[PBEsol ΔSCF on r2SCAN+rVV10 geometries] NiAl(110) (clean surface), surface Ni atom (bonded to H, 6 Al and 4 Ni; level with the adsorbate-free surface's top heavy atom) beside intact adsorbed SiHMe3, at a coverage of 1.08/nm² (remark: its lab check passed, but had no case like this): binding energy E_b of the nickel 2p3/2 level with respect to the Fermi energy after calibration to one experimental line = 852.67 eV, Ni 2p3/2 BE shift from the substrate signal = -0.20 eV